Calculated properties

At the ωB97M-V/SMD//B3LYP-D4 with 12 explicit outer waters level, the reaction of [Ru(H2O)6]³⁺ with C3H4N2 in water to yield [Ru(C3H4N2)(H2O)5]³⁺ and H2O (ligand, in any protonation state: pyrazole) (remark: this method missed its lab check; the method's mean absolute error on like measurements is 1.8 log units) shows a log10 of the association constant at 25 °C of 7.5 and a standard reaction free energy ΔG° at 25 °C of -42.6 kJ/mol.
According to r2SCAN-D4/SMD//B3LYP-D4 with 12 explicit outer waters, the aqueous equilibrium [TeF4(H2O)] + F⁻ ⇌ [TeF5(H2O)]⁻ (remark: the same calculation in ωB97M-V/SMD missed its lab check; the method's mean absolute error on like measurements is 1.9 log units) has a log10 of the association constant at 25 °C of 0.4.
At the r2SCAN-D4/SMD//B3LYP-D4 with 12 explicit outer waters level, the aqueous equilibrium [TiF3(H2O)3]⁺ + F⁻ ⇌ [TiF4(H2O)2] + H2O (remark: the same calculation in ωB97M-V/SMD missed its lab check; the method's mean absolute error on like measurements is 1.9 log units) shows a log10 of the association constant at 25 °C of 6.1.
According to PBE0-D3(BJ)/SMD//B3LYP-D4 with 12 explicit outer waters, the complexation equilibrium [Ni(H2O)6]²⁺ + C6H4NO2⁻ ⇌ [Ni(C6H4NO2)(H2O)4]⁺ + 2 H2O in water (ligand, in any protonation state: picolinate) (remark: the same calculation in ωB97M-V/SMD missed its lab check; the method's mean absolute error on like measurements is 2.2 log units) has a log10 of the association constant at 25 °C of 10.8.
At the r2SCAN-D4/SMD//B3LYP-D4 with no outer waters level, the substitution of C2H3N for H2O in aqueous [Cu(H2O)6]²⁺ to form [Cu(C2H3N)(H2O)5]²⁺ (ligand, in any protonation state: acetonitrile) (remark: the same calculation in ωB97M-V/SMD missed its lab check; the method's mean absolute error on like measurements is 8.8 log units) shows a log10 of the association constant at 25 °C of 0.6.
At the LC-ωPBE-D3(BJ)/SMD//B3LYP-D4 with no outer waters level, the aqueous equilibrium [Bi(NH3)2(H2O)6]³⁺ + NH3 ⇌ [Bi(NH3)3(H2O)3]³⁺ + 3 H2O (remark: the same calculation in ωB97M-V/SMD missed its lab check; the method's mean absolute error on like measurements is 8.8 log units) shows a log10 of the association constant at 25 °C of 7.6.
According to ωB97M-V/SMD//B3LYP-D4 with no outer waters, the aqueous equilibrium [Co(H2O)6]²⁺ + N2H4 ⇌ [Co(N2H4)(H2O)5]²⁺ + H2O (ligand, in any protonation state: hydrazine) (remark: this method missed its lab check; the method's mean absolute error on like measurements is 8.1 log units) has a log10 of the association constant at 25 °C of 4.5 and a standard reaction free energy ΔG° at 25 °C of -25.5 kJ/mol.
According to LC-ωPBE-D3(BJ)/SMD//B3LYP-D4 with no outer waters, C3H3N2⁻ binding to [Bi(H2O)8]³⁺ in water to give [Bi(C3H4N2)(OH)(H2O)5]²⁺ with release of 2 H2O (ligand, in any protonation state: imidazole) (remark: the same calculation in ωB97M-V/SMD missed its lab check; the method's mean absolute error on like measurements is 8.8 log units) has a log10 of the association constant at 25 °C of 24.8.
At the ωB97M-V/C-PCM//B3LYP-D4 with no outer waters level, the aqueous complexation reaction [V(H2O)6]³⁺ + Cl⁻ = [VCl(H2O)5]²⁺ + H2O (remark: the same calculation in ωB97M-V/SMD missed its lab check) shows a log10 of the association constant at 25 °C of 13.4.
According to ωB97M-V/SMD//B3LYP-D4 with no outer waters, the complexation equilibrium [Zn(H2O)6]²⁺ + C3H3N2⁻ ⇌ [Zn(C3H4N2)(OH)(H2O)3]⁺ + 2 H2O in water (ligand, in any protonation state: pyrazole) (remark: this method missed its lab check; the method's mean absolute error on like measurements is 8.1 log units) has a log10 of the association constant at 25 °C of 13.4 and a standard reaction free energy ΔG° at 25 °C of -76.4 kJ/mol.
According to ωB97M-V/SMD//B3LYP-D4 with no outer waters, the aqueous equilibrium [Ni(CH2N5)(H2O)5]⁺ + CH2N5⁻ ⇌ [Ni(CH2N5)2(H2O)4] + H2O (ligand, in any protonation state: 5-aminotetrazolate) (remark: this method missed its lab check; the method's mean absolute error on like measurements is 8.1 log units) has a log10 of the association constant at 25 °C of 5.9 and a standard reaction free energy ΔG° at 25 °C of -33.5 kJ/mol.
According to ωB97M-V/SMD//B3LYP-D4 with 12 explicit outer waters plus a DLPNO-CCSD(T) correction found without them, [In(H2O)6]^3+ + SO4^2- = [In(SO4)(H2O)5]^+ + H2O (aqueous) (ligand, in any protonation state: sulfate) (remark: the same calculation in ωB97M-V/SMD missed its lab check; the method's mean absolute error on like measurements is 2.3 log units) has a log10 of the association constant at 25 °C of 8.3.
According to r2SCAN-D4/SMD//B3LYP-D4 with 12 explicit outer waters, the aqueous equilibrium [In(SO4)(H2O)5]⁺ + SO4²⁻ ⇌ [In(SO4)2(H2O)4]⁻ + H2O (ligand, in any protonation state: sulfate) (remark: the same calculation in ωB97M-V/SMD missed its lab check; the method's mean absolute error on like measurements is 1.9 log units) has a log10 of the association constant at 25 °C of -0.1.
At the PBE0-D3(BJ)/SMD//B3LYP-D4 with 12 explicit outer waters level, the displacement of one H2O from [Ag(CN)(H2O)] by CN⁻ to yield [Ag(CN)2]⁻ in water (ligand, in any protonation state: cyanide) (remark: the same calculation in ωB97M-V/SMD missed its lab check; the method's mean absolute error on like measurements is 2.2 log units) shows a log10 of the association constant at 25 °C of 11.1.
According to ωB97M-V/C-PCM//B3LYP-D4 with no outer waters, the aqueous equilibrium [Zn(NH3)2(H2O)4]²⁺ + NH3 ⇌ [Zn(NH3)3(H2O)3]²⁺ + H2O (remark: the same calculation in ωB97M-V/SMD missed its lab check) has a log10 of the association constant at 25 °C of 4.2.
According to ωB97M-V/SMD//B3LYP-D4 with no outer waters, the aqueous equilibrium [Bi(H2O)8]³⁺ + C3H4N2 ⇌ [Bi(C3H4N2)(H2O)7]³⁺ + H2O (ligand, in any protonation state: imidazole) (remark: this method missed its lab check; the method's mean absolute error on like measurements is 8.1 log units) has a log10 of the association constant at 25 °C of 3.4 and a standard reaction free energy ΔG° at 25 °C of -19.7 kJ/mol.